Calculated properties

With DFT (r2SCAN), we obtain for Sn2Si11C (Imm2) a density of states within about 0.4 eV of the Fermi level of 0.105 states/eV per atom.
With DFT (r2SCAN), we obtain for In2Ag5 (Cccm) a density of states within about 0.4 eV of the Fermi level of 0.303 states/eV per atom.
With optB86b-vdW, we obtain for Al3Au8CoTi4 (P4/mmm) (at 8 GPa) a density of states within about 0.4 eV of the Fermi level of 0.834 states/eV per atom, a spin polarisation near the Fermi level of -18.78 % and a largest spin moment on one atom of 1.492 μB.
Calculations on VTiO4 (Pmmm) with DFT (r2SCAN) yield a density of states within about 0.4 eV of the Fermi level of 0.325 states/eV per atom, a spin polarisation near the Fermi level of 98.81 % and a largest spin moment on one atom of 1.084 μB.
With DFT (LDA), we obtain for AlNi3U2 (P63/mmc) a density of states within about 0.4 eV of the Fermi level of 1.938 states/eV per atom, a spin polarisation near the Fermi level of 9.80 % and a largest spin moment on one atom of 0.474 μB.
Calculations on Mn2HfAsP (P4/nmm) with DFT (r2SCAN) yield a density of states within about 0.4 eV of the Fermi level of 0.535 states/eV per atom, a spin polarisation near the Fermi level of 16.49 % and a largest spin moment on one atom of 3.249 μB.
With DFT (PBEsol), we obtain for In4SiS3 (Cmmm) a density of states within about 0.4 eV of the Fermi level of 0.294 states/eV per atom and an energy relative to the I4/mmm order of 27.16 meV/atom.
Calculations on Ti3ZrBi2P2 (P-6m2) (at 10 GPa) with HSE12s+SOC yield a density of states within about 0.4 eV of the Fermi level of 0.331 states/eV per atom.
Calculations on MnCo4Te6 (R-3) (-3% biaxial strain in the (0001) plane) with DFT (PBEsol) (remark: not the ground state) yield a density of states within about 0.4 eV of the Fermi level of 0.805 states/eV per atom, a spin polarisation near the Fermi level of -10.55 %, a largest spin moment on one atom of 2.761 μB and a mean in-plane stress, positive in tension of -4.404 GPa.
Calculations on Ti5Sc3N8 (R-3m) ([1-100] axis strained uniaxially by +1%) with DFT (r2SCAN) yield a density of states within about 0.4 eV of the Fermi level of 0.356 states/eV per atom, an energy relative to the unstrained cell of 1.317 meV/atom and a uniaxial stress, positive in tension of 4.407 GPa.
With DFT (PBEsol), we obtain for PtPd2Cu9 (I4/mmm) (I4/mmm order with 67% unlike pairs) a density of states within about 0.4 eV of the Fermi level of 0.404 states/eV per atom and an energy relative to the P4/mmm order of -2.586 meV/atom.
With DFT (PBEsol), we obtain for Sn7Pb7Si2 (P3m1) a density of states within about 0.4 eV of the Fermi level of 0.254 states/eV per atom.
Calculations on Ga3Fe13 (Amm2) (at 2.5 GPa) with TASK yield a density of states within about 0.4 eV of the Fermi level of 0.471 states/eV per atom, a spin polarisation near the Fermi level of -44.65 % and a largest spin moment on one atom of 2.856 μB.
With DFT (LDA), we obtain for Mn3GeSn2 (P6/mmm) (AFM, alternating (0001) planes) a density of states within about 0.4 eV of the Fermi level of 0.871 states/eV per atom and a largest spin moment on one atom of 2.346 μB.
With HSE03, we obtain for NiPd2 (I4/mmm) (AFM, alternating (101) planes) (remark: doubtful: the cells may be in different spin or electronic states, so their differences needn't come from the stated change) a density of states within about 0.4 eV of the Fermi level of 0.455 states/eV per atom and a largest spin moment on one atom of 1.464 μB.
With AM05, we obtain for ordered Co2Si0.5Ge0.5 (Pmn21) a density of states within about 0.4 eV of the Fermi level of 1.107 states/eV per atom, a spin polarisation near the Fermi level of -12.48 % and a largest spin moment on one atom of 0.437 μB.
Calculations on IrRuLaAsP (C222) with hybrid DFT (HSE06) yield a density of states within about 0.4 eV of the Fermi level of 0.343 states/eV per atom.
Calculations on C18H12CuS12 (P-1) (biaxially strained by +1.5% in the (010) plane) with r²SCAN+rVV10 yield a density of states within about 0.4 eV of the Fermi level of 0.134 states/eV per atom, an energy relative to the unstrained cell of 0.617 meV/atom and a mean in-plane stress, positive in tension of 0.536 GPa.
With MVS, we obtain for AlAgPdHf (P-43m) a density of states within about 0.4 eV of the Fermi level of 0.371 states/eV per atom.
Calculations on AlB2-type YB2 with DFT (r2SCAN) yield a density of states within about 0.4 eV of the Fermi level of 0.294 states/eV per atom, a shear modulus (Hill average) of 157.7 GPa, a Young's modulus (Hill average) of 359.9 GPa, an elastic constant C11 of 370.2 GPa, an elastic constant C12 of 48.80 GPa and an elastic constant C13 of 78.80 GPa.
With SOGGA, we obtain for Nb2FeNi9 (P4/mmm) a density of states within about 0.4 eV of the Fermi level of 1.133 states/eV per atom, a spin polarisation near the Fermi level of -26.90 % and a largest spin moment on one atom of 2.976 μB.
With r²SCAN+SOC, we obtain for CuIn4O7 (C2/m) (at 8 GPa) a density of states within about 0.4 eV of the Fermi level of 0.064 states/eV per atom.
With r²SCAN+SOC, we obtain for TiAl2N3 (Cmmm) a density of states within about 0.4 eV of the Fermi level of 0.185 states/eV per atom.
With OFR2, we obtain for Tl2BaO4 (Cmcm) a density of states within about 0.4 eV of the Fermi level of 0.234 states/eV per atom.